[rev-vdW-DF2] amorphous Si₃N₄ slab bearing 4.3 NH₂ and 4.3 NH per square nanometer of surface, band of the symmetric N-H stretch of weakly hydrogen-bonded NH2 bonded to Si (one mode per cell) at the reacting site before the step N-H* + HfCl4 → N-HfCl3* + HCl, lateral cell size 1.2 nm² (remark: one small patch, and a learned potential made the glass): mean bond length ⟨r⟩ of the stretching bonds = 1.026 Å
[r2SCAN+rVV10] pristine Ir(111), band of the Zn-C stretch of CH2 bonded to C and Zn (one mode per cell) at the reacting site after the step ZnEt2 → ZnEt* + Et*, lateral cell size 1.0 nm² (remark: the product may have lower forms): mean bond length ⟨r⟩ of the stretching bonds = 1.954 Å
[rev-vdW-DF2] bare W(110), band of the C-H stretch of CH bonded to two C and two W (mixed with the C-H stretch of CH bonded to two C and W; 2 modes per cell) at the reacting site after the step RuCp2 → Ru(C5H5)* + C5H5*, 1.1 nm² cell (remark: the product may have lower forms): mean bond length ⟨r⟩ of the stretching bonds = 1.092 Å
[r2SCAN+rVV10] amorphous InGaZnO4 with 6.9 OH per nm², band of the O-H stretch of OH bonded to two Zn (one mode per cell) at the reacting site before the step O-H* + AlMe3 → O-AlMe2* + CH4, 1.2 nm² cell (remark: one small patch, and a learned potential made the glass): mean bond length ⟨r⟩ of the stretching bonds = 0.965 Å, Cartesian harmonic force constant k coupling the two atoms along their bond = 48.8 eV/Å²
[GGA-PBEsol] hydroxylated m-HfO₂(1̄11) surface (OH coverage: 2.3 nm⁻² terminal, 2.3 nm⁻² bridging), band of the antisymmetric In-C stretch of CH3 bonded to In (one mode per cell) at the reacting site after the step O-H* + InMe3 → O-InMe2* + CH4, lateral cell size 1.3 nm² (remark: another conformer than in r2SCAN+rVV10; the product may have lower forms): mean bond length ⟨r⟩ of the stretching bonds = 2.141 Å
[rev-vdW-DF2] 2×1-reconstructed (100) face of silicon with each row consisting of identically oriented NH₂–Si–Si–H dimers, band of the symmetric N-H stretch of NH2 bonded to Hf and Si (one mode per cell) at the reacting site after the step N-H* + Hf(NEtMe)4 → N-Hf(NEtMe)3* + HNEtMe, lateral cell size 1.2 nm² (remark: the product may have lower forms): mean bond length ⟨r⟩ of the stretching bonds = 1.031 Å
[GGA-PBEsol] Q³ α-cristobalite SiO₂(101) surface (4.9 SiOH nm⁻²), band of the symmetric C-H stretch of CH2 bonded to two C (2 modes per cell) at the reacting site after the step O-H* + SiMe3(NC4H8) → O-SiMe2(NC4H8)* + CH4, lateral cell size 1.6 nm² (remark: the product may have lower forms): mean bond length ⟨r⟩ of the stretching bonds = 1.102 Å
[GGA-PBEsol] hydroxylated α-Al₂O₃(0001) surface with 15.3 bridging OH groups per nm², band of the Mo-O stretch of O bonded to Al and Mo (one mode per cell) at the reacting site before the step O-MoCl4* + H2O → O-MoCl3(OH)* + HCl (earlier: MoCl5 binds at O-H and loses Cl as HCl), lateral cell size 1.4 nm²: mean bond length ⟨r⟩ of the stretching bonds = 1.711 Å
[rev-vdW-DF2] pristine Ru(0001), band of the Al-C stretch of CH3 bonded to Al (mixed with the rock of CH3 bonded to Al; one mode per cell) at the reacting site after the step AlMe3 → AlMe2* + Me*, lateral cell size 1.0 nm² (remark: the product may have lower forms): mean bond length ⟨r⟩ of the stretching bonds = 1.963 Å
[GGA-PBEsol] pristine Mo(110), band of the antisymmetric N-H stretch of NH2 bonded to two Mo (2 modes per cell) at the reacting site after the step N2H4 → NH2* + NH2* (N2H4 dissociates at its N-N bond), lateral cell size 1.1 nm² (remark: the product may have lower forms): mean bond length ⟨r⟩ of the stretching bonds = 1.027 Å
[rev-vdW-DF2] hexagonal-phase La₂O₃(0001), bare, band of the symmetric Si-C stretch of CH3 bonded to Si (one mode per cell) at the reacting site after the step SiMe3(NMe2) → SiMe3* + NMe2*, lateral cell size 1.2 nm² (remark: the product may have lower forms): mean bond length ⟨r⟩ of the stretching bonds = 1.882 Å